DFT results

formula	case	theory	remark	result
lanthanum- and scandium-doped Pca2_1 ZrO2 with the two dopants on 3.12% and 3.12% of the cation sites respectively and 1.56% of the O sites vacant for charge compensation	stress-free, one Zr30LaScO63 SQS, homogeneous ferroelectric reversal along the tetragonal-mediated path	PBEsol	not checked against measurements	switching barrier Eb 33.2 meV per formula unit; energy of the switched state relative to the initial state, with the dopant sites unchanged 19.9 meV per formula unit; half of the polarisation reversal 2P_s along the c-axis 48.7 μC/cm²
amorphous InGaZnO_x (In/Ga/Zn molar ratio 1/1/2)	Ga atom (with a share of the trapped electrons; neighbours O at 1.87, 1.93 and 1.93 Å; nearest metal Zn at 2.58 Å; 1.62 Å from the defect) at an O vacancy (charge 0; the missing O was bonded to 1 Ga and 2 Zn; nearest metals Zn at 1.6 Å, Ga at 1.6 Å, Zn at 2.1 Å, Zn at 3.3 Å and Ga at 3.3 Å)	HSE06 on r2SCAN geometries	such values missed their lab check; a learned potential made the glass; includes a lasting rearrangement of the glass	⁷¹Ga quadrupole coupling C_Q (eQV_zz/h) -21.4 MHz; asymmetry parameter of the nuclear quadrupole interaction 0.23
reaction AlH3(N(CH3)3)* → AlH2(N(CH3)3)* + H* on Al/Ir-terminated IrAl(110) precovered with 6.8 Cl per nm²	simulation cell of 1.02 nm² in the surface plane	rev-vdW-DF2	the saddle has no imaginary mode on a rigid slab	breaking Al-H bond distance at the TS 2.01 Å; Bader charge on the adsorbate in the transition state (net) 0.86 e; change in forward activation energy on including zero-point energy 0.00 eV
a-InGaO (In:Ga = 1:2)	O atom (bonded to 3 Ga; 3.49 Å from the defect) at an O vacancy (charge +2; the missing O was bonded to 2 Ga; nearest metals Ga at 1.9 Å, Ga at 2.7 Å, Ga at 2.8 Å, In at 2.8 Å and Ga at 3.1 Å)	HSE06 on r2SCAN geometries	such values missed their lab check; a learned potential made the glass	¹⁷O quadrupole coupling constant (C_Q) 4.10 MHz
Al-terminated Al3Ti(110) surface with one Al atom at 4.0 Å depth replaced by Sc	-	RPBE on rescaled rev-vdW-DF2 geometries	the same calculation in rev-vdW-DF2 missed its lab check on pure metals	substitution energy of Sc for Al relative to bulk Sc and bulk Al 0.59 eV
TiC(100)-supported Mn_5 cluster (bare support)	lowest in energy among the flat-lying isomers	r2SCAN+rVV10	-	minimum Mn-Mn interatomic distance in the cluster 2.44 Å; closest contact with a surface C atom 1.86 Å; total Bader charge of the cluster 1.49 e; net Hirshfeld spin moment of the cluster 15.3 Bohr magnetons; adhesion energy of the cluster to the support, without cluster relaxation energy (positive = attractive) 10.04 eV
otherwise H-terminated Si(110)	band of the Si-H stretch of SiH bonded to three Si (4 modes per cell) beside the reacting site before the step GaCl3(g) → GaCl2* + Cl* (at two bonded surface atoms (bare Si and bare Si)), lateral cell size 1.3 nm²	r2SCAN+rVV10	-	harmonic vibrational frequency of the band's lowest mode 2138 cm-1; max. harmonic freq. in the band 2156 cm-1
In in place of one N atom 4.8 Å below the N-terminated ε-TaN(10-11) surface	-	rev-vdW-DF2	this method missed its lab check on pure metals; metastable, as a structure with a displaced host atom lies over 1 eV lower	substitution energy of In for N, In from gaseous InH3 minus 3/2 H2, N returned to gaseous NH3 minus 3/2 H2 8.65 eV
amorphous InGaZnO_x (In/Ga/Zn molar ratio 10/1/1)	In atom (neighbours O at 2.16, 2.16, 2.18, 2.19, 2.27 and 2.42 Å; nearest metal In at 3.22 Å; 6.21 Å from the defect) at an O vacancy holding one H (charge 0; as H on metal; the missing O was bonded to 2 In and 1 Ga; nearest metals Ga at 2.1 Å, In at 2.4 Å, In at 2.8 Å, In at 3.2 Å and In at 3.5 Å)	HSE06 on r2SCAN geometries	not checked against measurements; a learned potential made the glass; it may ionize in a larger cell; this method's Ga and In couplings were 30 to 70% too small in two measured radicals; the isotropic part lacks core polarization; this form is never the stable one in HSE06	isotropic part of the ¹¹⁵In hyperfine tensor 98.0 MHz; ¹¹⁵In hyperfine interaction along the principal axis of weakest coupling 95.0 MHz; A_mid(¹¹⁵In) (hyperfine principal value of intermediate magnitude) 96.0 MHz; ¹¹⁵In hyperfine coupling tensor principal component (largest in magnitude) 104 MHz
AlN	pair made of a vacancy on the Al sublattice and Ge at the Al position, q = +1, S = 3/2, approximate Cs symmetry	r2SCAN on HSE06 geometries	-	total spin population on the Al atoms 0.01 electrons; total spin population on the Ge atoms 0.00 electrons; total spin population on the N atoms 2.99 electrons
baddeleyite-type HfO2	Pd at the Hf position, charge +2, spin 1, about C1 symmetry, nucleus: Pd with 6 O at 1.94 to 2.10 Å, part of the defect, 2.0 Å from the atom with the most spin	HSE06	transition-metal guests' couplings missed their lab check; the orbital term is left out, and may be large	b(¹⁰⁵Pd) [A∥ = a + 2b] 1.95 MHz
surface step SiFN(CH3)2* → N(CH3)2* + SiF* on silicon/titanium-terminated C54-TiSi2(131), cell axes a < b < c	-	optB88-vdW//rev-vdW-DF2	the same calculation in rev-vdW-DF2 missed its lab check	activation energy from the adsorbed reactant 0.38 eV